Relaxed structures from a DFT study of these cases:
- a regular Si-Si bond with added H and Cl near the interface of Si4O5N2 on Si(001)
- a regular Si-Si bond near the interface of Si4O5N2 on Si(001)

They can include metastable forms and reference structures, such as a clean host or a free molecule. Learned potentials proposed many of the starting structures, and made any amorphous part.

A periodic cell (ClH7N22O54Si154, charge -1, net moment 1 μB), relaxed in r2SCAN:
238
Lattice="11.5491 0 0 0 11.5491 0 -0.5436 -0.5228 28.8671" pbc="T T T"
O 10.911 7.294 0.165
O 0.403 11.348 0.275
O 3.307 11.325 0.307
Si 10.31 11.421 0.496
Si 9.299 3.843 0.57
O 5.154 6.024 0.581
Si 4.573 7.534 0.644
Si 4.948 11.255 0.624
Si 2.201 3.56 0.651
Si 5.204 3.285 0.824
Si 9.466 7.451 1.009
Si 2.275 7.586 1.009
Si 1.849 11.352 1.107
Si 9.562 1.788 1.803
O 5.564 8.077 1.817
Si 5.475 5.237 2.03
Si 1.789 5.524 2.012
Si 9.553 9.586 1.955
Si 5.49 1.457 2.126
Si 1.837 1.827 2.219
Si 9.373 5.516 2.226
Si 5.539 9.665 2.279
Si 1.819 9.425 2.368
Si 7.587 1.723 3.251
Si 11.355 1.858 3.401
Si 7.387 5.607 3.413
Si 11.401 5.56 3.419
Si 7.619 9.654 3.382
Si 3.647 5.559 3.491
Si 11.34 9.456 3.506
Si 3.698 1.727 3.615
Si 3.691 9.565 3.726
Si 7.491 3.65 4.728
Si 7.5 7.612 4.701
Si 7.586 -0.063 4.81
Si 11.376 3.703 4.849
Si 11.352 7.499 4.808
Si 11.365 11.448 4.777
Si 3.697 3.687 4.903
Si 3.694 7.511 4.861
Si 3.645 11.449 5.035
Si 9.407 7.534 6.135
Si 1.673 -0.114 6.241
Si 9.478 -0.106 6.187
Si 1.745 3.686 6.225
Si 5.639 3.676 6.208
Si 9.411 3.702 6.153
Si 1.735 7.534 6.177
Si 5.636 7.554 6.17
Si 5.658 11.429 6.209
Si 5.641 5.628 7.54
Si 9.419 5.629 7.532
Si 1.715 9.475 7.52
Si 5.61 9.48 7.53
Si 9.444 9.481 7.503
Si 1.728 1.783 7.598
Si 5.622 1.769 7.581
Si 9.453 1.796 7.56
Si 1.744 5.629 7.566
Si 3.679 1.754 8.914
Si 7.532 1.763 8.931
Si 11.367 1.781 8.942
Si 3.696 5.637 8.909
Si 7.528 5.633 8.937
Si 11.357 5.633 8.915
Si 3.651 9.496 8.863
Si 7.525 9.49 8.889
Si 11.367 9.49 8.889
Si 3.663 7.598 10.249
Si -0.167 -0.155 10.297
Si 3.661 -0.168 10.277
Si 7.504 -0.164 10.298
Si -0.169 3.696 10.282
Si 3.685 3.679 10.255
Si 7.512 3.685 10.267
Si -0.163 7.593 10.258
Si 7.524 7.588 10.265
Si 9.445 -0.179 11.632
Si 9.436 3.641 11.593
Si 1.773 3.659 11.628
Si 5.591 3.696 11.631
Si 1.755 7.563 11.648
Si 9.466 7.623 11.594
Si 5.582 7.67 11.605
Si 1.77 -0.169 11.681
Si 5.557 -0.14 11.664
Si 9.488 5.63 12.791
Si 5.53 5.707 12.851
Si 9.403 1.722 12.99
Si 5.533 1.779 13.035
Si 1.772 5.587 12.956
Si 1.75 1.759 13.056
Si 1.809 9.464 13.073
Si 5.626 9.541 13.104
Si 9.461 9.496 13.06
Si 7.536 5.795 14.004
Si -0.217 5.446 14.205
Si -0.231 1.616 14.35
Si 3.694 5.7 14.338
Si 7.475 1.718 14.368
Si -0.142 9.396 14.402
Si 3.649 1.844 14.491
Si 3.723 9.49 14.517
Si 7.574 9.642 14.503
Si 7.373 3.871 15.228
Si -0.117 7.333 15.537
Si 11.12 3.537 15.628
Si 7.564 7.559 15.554
Si -0.182 -0.26 15.812
Si 3.724 -0.088 15.84
Si 3.709 3.862 15.819
Si 3.761 7.524 15.875
Si 7.627 -0.012 16.058
H 0.712 3.679 16.573
Si 9.056 3.844 16.718
Si 5.747 4.478 16.758
Si 9.493 7.065 16.77
Si 5.83 6.824 16.914
Si 1.703 6.993 16.966
Si 1.734 0.19 17.052
H 1.706 1.683 17.059
Si 5.581 -0.031 17.314
N 9.319 5.399 17.411
Si 9.689 -0.042 17.48
Si 2.439 4.774 17.618
O 8.344 2.701 17.736
O 1.348 7.998 18.226
O 5.372 10.129 18.231
O 6.158 3.965 18.302
N 5.655 1.363 18.432
O 6.412 7.027 18.441
N 9.769 7.619 18.413
O 9.489 10.227 18.465
O 10.267 1.1 18.551
Si 6.946 2.582 18.581
O 1.829 3.593 18.579
Si 9.717 5.989 18.944
Cl 3.754 5.633 19.056
Si 1.846 -0.04 19.397
Si 9.403 8.928 19.422
O 11.151 5.448 19.472
N 3.568 -0.079 19.628
O 3.412 8.71 19.609
Si 4.437 9.966 19.573
Si 1.804 8.418 19.715
Si 4.547 1.344 19.799
Si 7.169 7.067 19.866
N 1.037 1.465 20.034
N 7.823 8.667 20.038
Si 10.86 1.31 20.063
O 7.451 2.302 20.087
Si 1.894 3.017 20.104
N 8.501 5.917 20.125
N 1.191 10.024 20.108
N 3.475 2.523 20.607
O 1.332 7.134 20.683
O 7.579 -0.3 20.817
Si 0.447 5.718 20.834
O 10.389 9.018 20.765
O 5.428 9.724 20.829
O 10.563 -0.009 20.944
O 10.151 2.511 20.902
H 6.138 6.825 20.879
O 1.318 4.304 21.022
Si 7.033 9.748 21.082
Si 7.072 1.19 21.227
Si -0.117 10.206 21.207
N 5.394 1.188 21.341
Si 9.017 5.652 21.733
N 10.747 5.882 22.04
H 2.964 0.482 22.111
Si 3.904 1.604 22.089
O 8.629 4.164 22.237
Si 9.26 2.682 22.27
O 8.005 1.663 22.46
O 8.09 6.698 22.554
O 7.325 9.28 22.62
O 0.511 10.386 22.703
Si 7.23 7.821 23.322
O 5.64 7.436 23.364
O 10.187 2.453 23.565
O 3.958 2.051 23.657
H 1.264 4.748 23.732
Si 10.96 6.171 23.726
O 10.8 7.756 24.078
Si 1.002 10.904 24.185
H 7.079 4.386 24.332
N 0.861 5.471 24.314
O 3.225 8.097 24.335
O 2.512 -0.057 24.377
O 9.647 5.542 24.464
O 0.06 0.572 24.661
Si 4.707 7.519 24.685
Si 3.584 1.045 24.923
N 7.835 7.752 24.923
Si 10.483 1.684 24.951
N 0.878 9.494 25.141
N 7.111 4.957 25.165
Si 8.384 6.091 25.323
O 4.914 0.27 25.422
O 4.602 6.032 25.366
Si 10.905 8.765 25.351
O 9.789 9.928 25.428
Si 2.199 8.511 25.546
O 9.199 0.934 25.594
N 5.378 8.626 25.818
O 10.983 2.808 25.984
Si 1.352 5.558 25.969
Si 7.059 8.837 26.036
N 7.272 10.558 26.019
O 3.031 1.959 26.137
Si 5.734 5.149 26.163
O 1.814 7.086 26.219
Si 8.898 11.027 26.24
O 2.482 4.479 26.391
O 2.965 9.394 26.649
Si 5.933 -0.078 26.656
O 10.877 7.925 26.726
N 5.1 3.677 26.788
N 8.87 6.161 26.946
Si 3.406 3.295 27.017
N 0.007 5.268 27.009
Si 4.456 9.107 27.172
O 6.492 1.304 27.293
Si -0.391 3.629 27.357
O 6.295 6.043 27.409
Si 10.458 6.519 27.43
O 7.454 8.387 27.552
O 9.227 11.022 27.829
Si 6.084 2.758 27.925
N 5.105 10.541 27.88
Si 7.626 6.801 27.953
O 0.74 2.839 28.183
O 4.369 7.883 28.205
O 9.905 3.612 28.34
O 7.447 3.45 28.452
H 1.211 7.313 28.522
N 3.198 2.992 28.727

A periodic cell (ClH7N22O54Si154), relaxed in HSE06:
238
Lattice="11.5491 0 0 0 11.5491 0 -0.5436 -0.5228 28.8671" pbc="T T T"
O 10.913 7.279 0.166
O 3.3 11.318 0.341
O 0.39 11.351 0.322
Si 10.299 11.417 0.519
Si 9.299 3.832 0.576
O 5.152 6.028 0.61
Si 4.941 11.246 0.631
Si 2.197 3.562 0.659
Si 4.573 7.535 0.675
Si 5.186 3.289 0.828
Si 9.471 7.442 1.001
Si 2.273 7.581 1.036
Si 1.843 11.349 1.132
Si 9.565 1.786 1.828
O 5.552 8.071 1.86
Si 5.467 5.235 2.048
Si 1.795 5.519 2.037
Si 9.555 9.573 1.968
Si 5.482 1.458 2.133
Si 1.841 1.829 2.236
Si 9.376 5.512 2.229
Si 5.531 9.662 2.297
Si 1.815 9.421 2.389
Si 7.582 1.718 3.265
Si 11.357 1.859 3.418
Si 7.39 5.599 3.423
Si 11.4 5.554 3.432
Si 7.617 9.649 3.393
Si 3.647 5.558 3.513
Si 11.336 9.451 3.522
Si 3.7 1.724 3.631
Si 3.686 9.565 3.745
Si 7.496 3.644 4.737
Si 7.498 7.606 4.705
Si 7.583 -0.068 4.818
Si 11.353 7.493 4.816
Si 11.363 11.447 4.784
Si 3.701 3.683 4.917
Si 11.378 3.702 4.865
Si 3.695 7.51 4.873
Si 3.641 11.449 5.051
Si 9.404 7.53 6.139
Si 1.668 -0.114 6.249
Si 9.477 -0.107 6.192
Si 1.748 3.682 6.235
Si 5.644 3.668 6.216
Si 9.413 3.698 6.164
Si 1.735 7.53 6.184
Si 5.638 7.55 6.178
Si 5.658 11.425 6.216
Si 5.647 5.624 7.548
Si 9.417 5.627 7.541
Si 1.712 9.474 7.524
Si 5.611 9.477 7.536
Si 9.443 9.478 7.509
Si 1.727 1.779 7.607
Si 5.626 1.762 7.59
Si 9.454 1.792 7.57
Si 1.747 5.626 7.575
Si 3.681 1.75 8.916
Si 7.534 1.758 8.939
Si 11.369 1.778 8.95
Si 3.699 5.632 8.912
Si 7.529 5.63 8.945
Si 11.356 5.632 8.92
Si 3.65 9.495 8.86
Si 7.524 9.486 8.893
Si 11.366 9.487 8.891
Si 3.664 7.599 10.244
Si -0.164 -0.162 10.299
Si 3.662 -0.173 10.276
Si 7.507 -0.168 10.302
Si -0.17 3.694 10.283
Si 3.688 3.675 10.253
Si 7.515 3.681 10.27
Si -0.162 7.591 10.258
Si 7.526 7.587 10.268
Si 9.448 -0.185 11.634
Si 9.438 3.638 11.595
Si 1.775 3.658 11.625
Si 5.593 3.691 11.63
Si 1.757 7.56 11.648
Si 9.467 7.621 11.596
Si 5.581 7.669 11.603
Si 1.774 -0.173 11.683
Si 5.558 -0.145 11.665
Si 9.491 5.628 12.788
Si 5.531 5.704 12.842
Si 9.405 1.72 12.987
Si 5.537 1.776 13.034
Si 1.774 5.585 12.953
Si 1.749 1.758 13.051
Si 1.811 9.46 13.077
Si 5.629 9.536 13.103
Si 9.464 9.492 13.061
Si 7.535 5.795 13.989
Si -0.214 5.445 14.199
Si -0.229 1.616 14.343
Si 3.699 5.695 14.326
Si 7.479 1.713 14.363
Si -0.142 9.393 14.403
Si 3.648 1.839 14.483
Si 3.728 9.483 14.513
Si 7.576 9.639 14.499
Si 7.377 3.871 15.213
Si -0.116 7.327 15.536
Si 7.567 7.551 15.543
Si 11.119 3.538 15.621
Si -0.179 -0.256 15.806
Si 3.721 -0.092 15.831
Si 3.712 3.86 15.802
Si 3.769 7.512 15.864
Si 7.625 -0.01 16.056
H 0.716 3.671 16.561
Si 9.053 3.842 16.711
Si 5.75 4.473 16.741
Si 9.491 7.051 16.766
Si 5.837 6.817 16.91
Si 1.736 0.199 17.042
H 1.719 1.693 17.017
Si 1.713 6.987 16.957
Si 5.572 -0.027 17.313
N 9.322 5.392 17.409
Si 9.689 -0.044 17.477
Si 2.445 4.769 17.603
O 8.332 2.688 17.706
O 1.368 7.992 18.212
O 5.361 10.133 18.216
O 6.159 3.954 18.276
N 5.644 1.365 18.418
O 6.431 7.026 18.425
N 9.756 7.616 18.399
O 9.485 10.215 18.437
O 10.263 1.091 18.547
Si 6.942 2.572 18.565
O 1.84 3.595 18.567
Si 9.713 5.992 18.944
Cl 3.777 5.632 19.001
Si 1.847 -0.035 19.389
Si 9.403 8.929 19.411
O 11.145 5.458 19.472
N 3.567 -0.075 19.613
O 3.417 8.714 19.602
Si 4.436 9.971 19.565
Si 1.812 8.417 19.703
Si 4.543 1.348 19.791
Si 7.177 7.075 19.859
N 1.037 1.468 20.014
N 7.827 8.675 20.032
Si 10.862 1.303 20.059
O 7.452 2.287 20.063
Si 1.894 3.02 20.093
N 8.503 5.926 20.126
N 1.199 10.024 20.091
N 3.47 2.52 20.599
O 1.339 7.134 20.666
O 10.401 9.018 20.738
O 7.577 -0.301 20.831
Si 0.446 5.726 20.829
O 5.431 9.731 20.813
O 10.579 -0.019 20.933
O 10.152 2.489 20.91
H 6.135 6.837 20.864
O 1.316 4.309 21.004
Si 7.031 9.747 21.081
Si 7.068 1.193 21.217
Si -0.104 10.198 21.196
N 5.391 1.196 21.323
Si 9.02 5.658 21.735
N 10.751 5.897 22.039
H 2.968 0.474 22.099
Si 3.903 1.6 22.081
O 8.649 4.164 22.224
Si 9.259 2.677 22.272
O 7.988 1.678 22.449
O 8.078 6.692 22.552
O 7.31 9.266 22.614
O 0.522 10.371 22.692
Si 7.217 7.813 23.321
O 5.63 7.432 23.372
O 3.965 2.036 23.65
O 10.164 2.435 23.578
H 1.266 4.76 23.724
Si 10.954 6.174 23.729
O 10.795 7.752 24.097
Si 1.001 10.892 24.176
H 7.077 4.378 24.346
N 0.849 5.463 24.317
O 2.503 -0.052 24.371
O 3.225 8.085 24.351
O 9.636 5.546 24.453
O 0.045 0.55 24.646
Si 4.706 7.511 24.698
Si 3.583 1.039 24.918
N 7.82 7.748 24.923
Si 10.477 1.663 24.956
N 0.881 9.486 25.14
N 7.112 4.952 25.175
Si 8.379 6.093 25.318
O 4.903 0.255 25.429
O 4.61 6.027 25.38
Si 10.909 8.758 25.368
O 9.786 9.908 25.471
O 9.203 0.914 25.617
Si 2.195 8.495 25.555
N 5.372 8.616 25.835
O 10.989 2.777 25.994
Si 1.343 5.545 25.968
Si 7.052 8.83 26.043
N 7.266 10.551 26.041
O 3.044 1.959 26.132
Si 5.74 5.146 26.174
O 1.807 7.07 26.223
Si 8.894 11.014 26.267
O 2.474 4.468 26.392
Si 5.919 -0.088 26.663
O 10.896 7.913 26.739
O 2.956 9.365 26.67
N 5.099 3.678 26.803
N 8.874 6.166 26.94
Si 3.405 3.293 27.015
N 0 5.25 27.009
Si 4.45 9.095 27.188
O 6.463 1.295 27.307
Si -0.403 3.614 27.358
O 6.303 6.029 27.425
Si 10.461 6.509 27.43
O 7.452 8.379 27.556
Si 6.071 2.75 27.935
Si 7.633 6.797 27.946
N 5.091 10.533 27.892
O 9.215 11.018 27.859
O 0.714 2.839 28.216
O 4.373 7.893 28.247
O 9.883 3.596 28.33
O 7.429 3.419 28.495
H 1.214 7.287 28.545
N 3.186 2.995 28.73

A periodic cell (ClH7N22O54Si154), relaxed in HSE06:
238
Lattice="11.5491 0 0 0 11.5491 0 -0.5436 -0.5228 28.8671" pbc="T T T"
O 10.904 7.288 0.128
O 3.294 11.325 0.329
O 0.385 11.356 0.307
Si 9.295 3.836 0.547
Si 10.293 11.422 0.502
Si 2.191 3.57 0.64
O 5.138 6.038 0.592
Si 4.934 11.257 0.621
Si 4.56 7.546 0.659
Si 5.176 3.298 0.807
Si 9.468 7.448 0.975
Si 2.262 7.589 1.023
Si 1.836 11.357 1.119
Si 9.558 1.793 1.807
O 5.541 8.08 1.844
Si 9.55 9.577 1.948
Si 5.459 5.244 2.029
Si 1.791 5.526 2.024
Si 5.474 1.47 2.118
Si 1.835 1.837 2.22
Si 9.377 5.516 2.203
Si 5.524 9.67 2.284
Si 1.808 9.429 2.377
Si 7.575 1.725 3.247
Si 11.35 1.866 3.4
Si 7.387 5.605 3.398
Si 11.395 5.56 3.415
Si 7.612 9.654 3.375
Si 3.643 5.567 3.501
Si 11.328 9.458 3.506
Si 3.692 1.731 3.619
Si 3.68 9.573 3.733
Si 7.49 3.652 4.717
Si 7.492 7.611 4.686
Si 7.576 -0.062 4.8
Si 11.37 3.707 4.848
Si 11.347 7.499 4.798
Si 11.355 11.454 4.767
Si 3.693 3.691 4.904
Si 3.69 7.519 4.864
Si 3.633 11.456 5.04
Si 9.405 3.704 6.146
Si 9.398 7.535 6.119
Si 1.657 -0.108 6.237
Si 9.469 -0.1 6.174
Si 1.738 3.688 6.221
Si 5.639 3.676 6.2
Si 1.726 7.537 6.171
Si 5.636 7.56 6.167
Si 5.653 11.431 6.202
Si 5.642 5.631 7.533
Si 9.41 5.633 7.521
Si 1.7 9.48 7.515
Si 5.611 9.486 7.531
Si 9.436 9.483 7.488
Si 1.715 1.786 7.594
Si 5.62 1.77 7.575
Si 9.446 1.797 7.552
Si 1.737 5.633 7.561
Si 3.641 9.502 8.846
Si 3.672 1.757 8.898
Si 7.529 1.763 8.924
Si 11.356 1.785 8.939
Si 3.691 5.639 8.893
Si 7.525 5.636 8.929
Si 11.345 5.637 8.905
Si 7.531 9.496 8.887
Si 11.348 9.492 8.881
Si 3.678 3.683 10.234
Si -0.183 7.594 10.248
Si 3.652 7.604 10.229
Si -0.183 -0.156 10.289
Si 3.651 -0.163 10.26
Si 7.517 -0.155 10.298
Si -0.183 3.703 10.271
Si 7.514 3.687 10.252
Si 7.524 7.589 10.256
Si 5.557 -0.156 11.637
Si 1.765 3.667 11.607
Si 5.59 3.689 11.602
Si 9.429 3.651 11.592
Si 1.738 7.568 11.627
Si 9.455 7.615 11.603
Si 5.574 7.668 11.582
Si 1.755 -0.165 11.662
Si 9.448 -0.149 11.659
Si 9.474 5.622 12.813
Si 5.528 5.7 12.813
Si 1.748 5.596 12.932
Si 1.74 1.765 13.028
Si 5.556 1.763 12.988
Si 9.434 1.769 13.028
Si 1.794 9.468 13.053
Si 5.607 9.528 13.085
Si 9.44 9.501 13.05
Si 7.505 5.782 14.005
Si -0.22 5.448 14.218
Si 3.688 5.679 14.274
Si -0.19 1.723 14.407
Si 7.472 1.73 14.353
Si 3.666 1.818 14.405
Si -0.161 9.426 14.374
Si 3.704 9.461 14.498
Si 7.547 9.63 14.488
Si 7.318 3.868 15.251
Si -0.131 7.368 15.503
Si 7.522 7.548 15.555
Si 3.601 3.816 15.709
Si -0.193 -0.22 15.772
Si 3.723 -0.096 15.783
Si -0.278 3.626 15.801
Si 3.733 7.472 15.839
Si 7.609 -0.008 16.029
Si 9.05 3.868 16.719
Si 9.475 7.078 16.742
Si 5.61 4.454 16.76
Si 5.779 6.803 16.922
Si 1.685 6.877 16.893
Si 1.737 0.189 16.988
H 1.723 1.688 16.994
Si 1.692 4.373 17.025
Si 5.562 -0.036 17.282
Si 9.675 -0.027 17.441
N 9.27 5.431 17.391
O 8.277 2.762 17.737
O 1.392 7.836 18.2
O 5.34 10.121 18.18
O 6.012 3.948 18.304
N 5.63 1.347 18.398
N 9.753 7.639 18.374
O 9.495 10.235 18.408
O 10.22 1.121 18.511
O 1.964 3.7 18.509
O 6.287 6.986 18.475
Si 6.88 2.603 18.569
Si 9.676 6.021 18.924
Si 1.829 -0.058 19.323
O 11.104 5.455 19.436
Si 9.39 8.949 19.378
Si 4.42 9.947 19.53
N 3.543 -0.099 19.586
O 3.415 8.672 19.552
Si 1.809 8.368 19.66
Si 4.524 1.316 19.757
N 1.024 1.478 19.915
Si 7.135 7.106 19.856
Si 10.847 1.309 20.014
Si 1.876 3.031 19.985
N 7.802 8.707 19.966
N 1.185 9.986 20.019
O 7.38 2.329 20.072
N 8.47 5.959 20.109
N 3.45 2.521 20.541
O 1.346 7.099 20.646
O 10.378 9.021 20.715
O 7.547 -0.277 20.798
Si 0.423 5.709 20.785
O 5.413 9.731 20.783
O 10.604 -0.023 20.881
O 10.13 2.476 20.884
O 1.291 4.291 20.92
H 6.146 6.94 20.914
Si 7.017 9.763 21.041
Si 7.029 1.208 21.208
H 4.2 4.026 21.172
Si -0.1 10.183 21.151
N 5.346 1.178 21.305
Si 9.003 5.669 21.712
H 2.882 0.485 22.044
Cl 4.607 4.996 21.967
N 10.741 5.898 22.005
Si 3.857 1.574 22.056
Si 9.24 2.679 22.248
O 8.643 4.171 22.191
O 7.962 1.687 22.432
O 8.079 6.698 22.555
O 7.324 9.278 22.567
O 0.542 10.358 22.64
Si 7.22 7.837 23.302
O 5.628 7.487 23.365
O 3.935 2.004 23.619
O 10.144 2.435 23.552
H 1.493 5.11 23.634
Si 10.945 6.188 23.698
O 10.751 7.777 24.03
Si 0.994 10.878 24.137
H 7.02 4.444 24.283
N 0.836 5.488 24.303
O 3.213 8.094 24.34
O 2.493 -0.067 24.354
O 9.643 5.556 24.445
O 0.028 0.535 24.587
Si 4.699 7.532 24.687
Si 3.566 1.029 24.904
Si 10.475 1.657 24.923
N 7.817 7.768 24.907
N 7.099 4.968 25.143
N 0.866 9.474 25.104
Si 8.369 6.103 25.291
Si 10.887 8.756 25.32
O 4.891 0.255 25.416
O 4.605 6.046 25.361
O 9.775 9.914 25.449
Si 2.184 8.498 25.547
O 9.202 0.917 25.596
N 5.361 8.633 25.828
O 11.006 2.758 25.966
Si 1.336 5.557 25.953
Si 7.043 8.841 26.031
N 7.259 10.561 26.028
O 3.033 1.963 26.11
Si 5.73 5.157 26.15
O 1.825 7.074 26.235
Si 8.888 11.02 26.249
O 2.466 4.478 26.375
Si 5.911 -0.079 26.649
O 10.885 7.894 26.68
O 2.942 9.386 26.651
N 5.09 3.688 26.779
N 8.854 6.164 26.916
Si 3.396 3.3 26.991
N -0.018 5.246 26.971
Si 4.434 9.111 27.176
O 6.456 1.306 27.287
Si -0.409 3.607 27.324
O 6.289 6.033 27.409
Si 10.444 6.504 27.393
O 7.444 8.383 27.542
O 9.213 11.022 27.841
Si 6.061 2.762 27.913
Si 7.62 6.799 27.926
N 5.082 10.547 27.881
O 0.703 2.849 28.202
O 4.355 7.91 28.234
O 9.866 3.585 28.283
O 7.415 3.431 28.482
H 1.198 7.296 28.535
N 3.177 3.001 28.707

A periodic cell (ClH7N22O54Si154, charge -1, net moment 1 μB), relaxed in HSE06:
238
Lattice="11.5491 0 0 0 11.5491 0 -0.5436 -0.5228 28.8671" pbc="T T T"
O 10.915 7.289 0.167
O 3.297 11.321 0.338
O 0.386 11.352 0.322
Si 10.294 11.419 0.518
Si 9.301 3.836 0.585
O 5.145 6.03 0.61
Si 4.938 11.247 0.63
Si 2.201 3.562 0.652
Si 4.568 7.538 0.675
Si 5.191 3.291 0.83
Si 9.471 7.446 1.002
Si 2.268 7.587 1.035
Si 1.84 11.352 1.131
Si 9.56 1.787 1.83
O 5.544 8.074 1.862
Si 5.461 5.239 2.05
Si 1.79 5.521 2.029
Si 9.548 9.577 1.97
Si 5.476 1.459 2.135
Si 1.836 1.831 2.233
Si 9.368 5.518 2.233
Si 5.522 9.665 2.301
Si 1.81 9.425 2.391
Si 7.574 1.72 3.267
Si 11.353 1.859 3.419
Si 7.381 5.606 3.424
Si 11.396 5.556 3.428
Si 7.609 9.652 3.395
Si 3.637 5.561 3.512
Si 11.33 9.455 3.524
Si 3.691 1.725 3.634
Si 3.678 9.569 3.751
Si 7.484 3.649 4.736
Si 7.487 7.61 4.708
Si 7.571 -0.065 4.822
Si 11.346 7.494 4.813
Si 11.353 11.449 4.79
Si 3.687 3.687 4.917
Si 11.369 3.705 4.862
Si 3.685 7.512 4.877
Si 3.629 11.453 5.059
Si 9.396 7.527 6.133
Si 9.464 -0.105 6.196
Si 1.734 3.684 6.238
Si 5.63 3.676 6.213
Si 9.403 3.702 6.159
Si 1.723 7.531 6.189
Si 5.627 7.553 6.184
Si 5.646 11.43 6.226
Si 1.654 -0.112 6.26
Si 9.405 5.627 7.539
Si 1.695 9.472 7.533
Si 5.601 9.479 7.546
Si 9.431 9.472 7.503
Si 1.706 1.786 7.615
Si 5.608 1.776 7.591
Si 9.437 1.8 7.566
Si 1.731 5.627 7.581
Si 5.633 5.626 7.553
Si 3.663 1.762 8.921
Si 7.518 1.778 8.935
Si 3.683 5.635 8.918
Si 7.519 5.628 8.946
Si 11.338 5.633 8.925
Si 3.635 9.494 8.866
Si 7.522 9.476 8.898
Si 11.341 9.482 8.896
Si 11.342 1.788 8.955
Si 3.646 -0.165 10.271
Si 7.505 -0.157 10.273
Si 11.353 -0.16 10.293
Si 3.668 3.684 10.267
Si 7.505 3.692 10.287
Si 11.35 3.701 10.296
Si -0.194 7.588 10.27
Si 3.642 7.598 10.255
Si 7.509 7.572 10.279
Si 5.568 -0.168 11.626
Si 9.418 -0.158 11.637
Si 1.746 3.671 11.633
Si 5.578 3.693 11.641
Si 9.421 3.66 11.633
Si 5.561 7.643 11.614
Si 9.441 7.601 11.623
Si 1.743 -0.167 11.662
Si 1.727 7.569 11.653
Si 9.454 5.629 12.874
Si 5.493 5.692 12.884
Si 5.575 1.737 12.987
Si 9.421 1.737 13.021
Si 1.74 1.755 13.035
Si 1.724 5.599 12.964
Si 9.392 9.508 13.034
Si 1.775 9.482 13.067
Si 5.619 9.528 13.079
Si 7.479 5.815 14.065
Si -0.223 5.504 14.28
Si 3.626 5.693 14.345
Si -0.219 9.473 14.339
Si -0.205 1.698 14.391
Si 7.479 1.724 14.372
Si 3.688 1.802 14.389
Si 3.717 9.49 14.473
Si 7.534 9.582 14.519
Si 7.322 3.867 15.265
Si -0.234 7.471 15.515
Si 3.648 3.764 15.711
Si 7.365 7.535 15.665
Si -0.171 -0.226 15.802
Si 3.728 -0.092 15.805
Si 11.227 3.602 15.754
Si 3.69 7.546 15.838
Si 7.619 -0.027 16.036
Si 9.057 3.871 16.726
Si 5.627 4.433 16.792
Si 9.381 7.107 16.763
H 1.729 1.778 16.922
Si 1.614 7.209 16.888
Si 1.706 3.304 16.954
Si 1.775 11.207 17.039
Si 5.563 6.738 17.117
H 1.518 5.756 17.198
Si 5.577 -0.038 17.304
N 9.305 5.431 17.4
Si 9.689 -0.033 17.47
O 8.342 2.724 17.735
O 1.307 8.09 18.235
O 5.363 10.13 18.219
O 6.105 3.92 18.308
N 5.668 1.346 18.42
O 6.584 7.022 18.393
N 9.741 7.648 18.4
O 10.259 1.107 18.541
O 1.885 3.629 18.546
O 9.472 10.245 18.455
Si 6.945 2.572 18.571
Cl 3.942 6.002 18.67
Si 9.722 6.023 18.928
Si 1.854 -0.039 19.374
Si 9.399 8.951 19.421
O 11.147 5.475 19.457
N 3.575 -0.051 19.605
O 3.407 8.757 19.637
Si 4.437 9.992 19.569
Si 1.811 8.445 19.714
Si 4.557 1.361 19.781
Si 7.202 7.079 19.872
Si 10.873 1.318 20.043
N 1.048 1.474 19.968
Si 1.916 3.034 20.049
O 7.46 2.289 20.072
N 8.533 5.939 20.137
N 7.834 8.688 20.064
N 1.21 10.052 20.142
N 3.483 2.537 20.585
O 1.353 7.145 20.664
O 10.4 9.046 20.749
Si 0.471 5.734 20.794
O 5.433 9.761 20.823
O 7.587 -0.292 20.867
O 10.585 0.013 20.943
O 10.171 2.507 20.904
H 6.148 6.84 20.864
O 1.339 4.318 20.964
Si 7.03 9.758 21.097
Si 7.072 1.204 21.227
Si -0.108 10.225 21.21
N 5.394 1.209 21.326
Si 9.053 5.664 21.732
N 10.784 5.897 22.035
H 2.954 0.502 22.093
Si 3.902 1.619 22.065
O 8.679 4.176 22.241
Si 9.277 2.684 22.265
O 7.997 1.699 22.456
O 8.11 6.693 22.569
O 7.299 9.271 22.635
O 0.485 10.396 22.725
Si 7.229 7.808 23.319
O 5.644 7.414 23.379
O 3.968 2.044 23.644
O 10.185 2.421 23.57
H 1.359 4.848 23.703
Si 10.977 6.176 23.72
O 10.808 7.757 24.091
Si 1.001 10.903 24.193
H 7.089 4.386 24.34
N 0.865 5.468 24.328
O 2.509 -0.048 24.373
O 3.233 8.077 24.357
O 9.666 5.552 24.466
O 0.064 0.561 24.701
Si 4.716 7.504 24.698
Si 3.59 1.047 24.908
N 7.831 7.747 24.927
Si 10.478 1.668 24.96
N 0.891 9.488 25.15
N 7.128 4.951 25.176
Si 8.397 6.094 25.315
O 4.908 0.261 25.429
O 4.62 6.021 25.384
Si 10.917 8.759 25.362
O 9.793 9.91 25.47
O 9.199 0.915 25.61
Si 2.204 8.496 25.56
N 5.38 8.612 25.836
O 10.959 2.793 26.003
Si 1.354 5.551 25.976
Si 7.06 8.828 26.04
N 7.269 10.55 26.041
O 3.053 1.966 26.127
Si 5.754 5.143 26.173
O 1.822 7.075 26.241
Si 8.897 11.015 26.262
O 2.486 4.476 26.402
Si 5.922 -0.088 26.661
O 10.899 7.915 26.736
O 2.967 9.371 26.669
N 5.11 3.676 26.803
N 8.881 6.165 26.942
Si 3.414 3.295 27.014
N 0.009 5.257 27.015
Si 4.459 9.093 27.188
O 6.468 1.292 27.311
Si -0.401 3.623 27.363
O 6.311 6.024 27.429
Si 10.467 6.514 27.431
O 7.456 8.378 27.556
Si 6.079 2.749 27.936
Si 7.64 6.796 27.945
N 5.096 10.533 27.894
O 9.217 11.022 27.856
O 0.725 2.839 28.203
O 4.378 7.892 28.247
O 9.904 3.614 28.362
O 7.443 3.415 28.484
H 1.21 7.302 28.546
N 3.194 2.993 28.728
